KZr₂Te₆ [Amm2] by r²SCAN+rVV10 -> ε″ (interband, 0.5 eV) 0.91, ε″ (interband, 0.75 eV) 2.1, ε″ (interband, 1 eV) 3.6, ε″ (interband, 1.25 eV) 3.9, ε″ (interband, 1.5 eV) 6.4, ε″ (interband, 2 eV) 5.8
BaLa₂BeO₅ [P2₁/c] by r2SCAN -> electric field gradient Vzz at Ba 8.40 ×10²¹ V/m², Ba-site field-gradient asymmetry parameter 0.50, Ba quadrupolar coupling constant CQ (absolute value) 47.9 MHz, highest zero-field quadrupole resonance frequency of the Ba nuclei 24.9 MHz, electric field gradient Vzz at Be 0.166 ×10²¹ V/m², Be-site field-gradient asymmetry parameter 0.87
Nb₄Mo₃Rh [Pmmm] by r2SCAN -> DOS at EF 0.65 per eV per atom
Zr₂PTe [P6₃/mmc] by r2SCAN -> volume-normalised absorption cross-section of a small spherical particle in water over 400–700 nm 18 μm²/μm³, volume-normalised absorption cross-section of a small spherical particle in water over 700–1350 nm 7.3 μm²/μm³